First-principles data

2H-tungsten ditelluride by r²SCAN+rVV10 (remark: doubtful: two programs disagree under rVV10) -> lattice thermal conductivity along the c axis at 300 K 2.548 W/(m K)
Sr3Ga2SnSi (Imm2, No. 44) by DFT (r2SCAN) (remark: without LO-TO splitting) -> top optical phonon 267 cm⁻¹
Zr5Zn (P-62m, No. 189) by DFT-PBEsol -> density of states within about 0.2 eV of the Fermi level 0.975 states/eV per atom, shear modulus (Hill average) 42.12 GPa, Young's modulus (Hill average) 110.5 GPa, elastic constant C11 151.2 GPa, elastic constant C12 61.63 GPa, elastic constant C13 70.97 GPa
Ag3VTe4 (P-43m, No. 215), -1% biaxial strain parallel to (110) by DFT-PBEsol (remark: without LO-TO splitting) -> top optical phonon 257 cm⁻¹